Computed values

compound, symmetry, case, theory, remark, result
HfCo2NiSi5, P3m1, "Sn substituting for Si (site 5 of 5), 1 in 20", DFT-HSE06, -, DOS near EF (about ±0.4 eV) 0.269 states/eV per atom
AuHf4S8, I-4m2, "neutral S vacancy (4-fold site), 26-atom cell", DFT-HSE06, -, DOS near EF (about ±0.4 eV) 0.276 states/eV per atom
Au5SiSb, P4/mmm, "Pt substitutional on Au (12-fold site), 1 in 20", DFT (LDA), -, DOS near EF (about ±0.4 eV) 0.284 states/eV per atom
V5TiSb2, P-4m2, -, HSEsol, -, DOS near EF (about ±0.4 eV) 0.638 states/eV per atom
Ti3Co, C2/m, -, optPBE-vdW, -, DOS near EF (about ±0.4 eV) 1.307 states/eV per atom
Pd8Si2P, P-1, "neutral C in an interstitial position, 33-atom cell", r2SCAN+SOC, -, DOS near EF (about ±0.4 eV) 0.300 states/eV per atom
Mn4CrW, F-43m, -, DFT-HSE06, -, DOS near EF (about ±0.4 eV) 0.878 states/eV per atom
Pt7HfCa2P3, F222, "Pd substitutional on Pt (site 2 of 4), 1 in 14", DFT-PBEsol, -, DOS near EF (about ±0.4 eV) 0.335 states/eV per atom
Ge4SiC, I-4m2, "neutral interstitial Si, 30-atom cell", MVS, -, DOS near EF (about ±0.4 eV) 0.031 states/eV per atom
Pd2Ge, P31m, "Au substitutional on Pd (11-fold site), 1 in 18", HSEsol, -, DOS near EF (about ±0.4 eV) 0.145 states/eV per atom
Rh3Sc2Y, P4/mmm, "Au substitutional on Rh (13-fold site), 1 in 12", HSEsol, -, DOS near EF (about ±0.4 eV) 0.327 states/eV per atom
Bi2Pd5, P-1, "neutral interstitial Pd, 28-atom cell", r2SCAN+D3(BJ)-ATM, -, DOS near EF (about ±0.4 eV) 0.479 states/eV per atom
ordered Hf0.75Ti0.25Bi, Pmmn, "neutral Bi-on-Ti antisite defect, 32-atom cell", HSE06+D3(BJ), -, DOS near EF (about ±0.4 eV) 0.493 states/eV per atom
diiron boride (Fe2B), I4/mcm, "Mg substitutional on Fe, 1 in 16", DFT-r2SCAN, -, DOS near EF (about ±0.4 eV) 0.464 states/eV per atom; spin polarisation of the electronic states near the Fermi level -40.75 %; total magnetization of the cell 32.77 Bohr magnetons; largest single-site spin moment (m_max) 2.430 Bohr magnetons
half-Heusler BiPtCe, -, -, DFT-PBEsol, -, DOS near EF (about ±0.4 eV) 2.588 states/eV per atom; spin polarisation of the electronic states near the Fermi level 66.41 %; largest single-site spin moment (m_max) 0.785 Bohr magnetons
Pt3Co7Fe4, P4mm, "Ag substitutional on Fe (site 1 of 4), 25% Ag", DFT-PBEsol, -, DOS near EF (about ±0.4 eV) 1.001 states/eV per atom; spin polarisation of the electronic states near the Fermi level -56.74 %; total magnetization of the cell 21.52 Bohr magnetons; largest single-site spin moment (m_max) 2.712 Bohr magnetons
In2AuPd8, C2/m, -, vdW-DF-cx, -, DOS near EF (about ±0.4 eV) 0.629 states/eV per atom
Cu4AuLa2Si3, C222, -, DFT-r2SCAN, -, DOS near EF (about ±0.4 eV) 0.398 states/eV per atom
Pt8La2P, Cm, "neutral La vacancy, 33-atom cell", HISS, -, DOS near EF (about ±0.4 eV) 0.334 states/eV per atom
SnTiK2O6, P4mm, "As substitutional on Sn, 1 in 4", DFT-r2SCAN, doubtful, DOS near EF (about ±0.4 eV) 0.306 states/eV per atom; spin polarisation of the electronic states near the Fermi level -78.88 %; total magnetization of the cell 7 Bohr magnetons; largest single-site spin moment (m_max) 0.515 Bohr magnetons
Ni4Ir4ZrHf3, Cm, -, r2SCAN-L, -, DOS near EF (about ±0.4 eV) 0.723 states/eV per atom
YCa6Se8, I4/mmm, "Ta substitutional on Ca, 1 in 12", DFT-HSE06, -, DOS near EF (about ±0.4 eV) 0.203 states/eV per atom
δ-CuTi, -, -, DFT-r2SCAN, -, DOS near EF (about ±0.4 eV) 1.170 states/eV per atom; elastic stiffness constant C11 110.7 GPa; elastic stiffness constant C12 148.9 GPa; elastic stiffness constant C13 133.8 GPa; elastic stiffness constant C33 184.3 GPa; elastic stiffness constant C44 82.76 GPa
Nb6MoSn, Pm-3, -, DFT-HSE06, -, DOS near EF (about ±0.4 eV) 0.556 states/eV per atom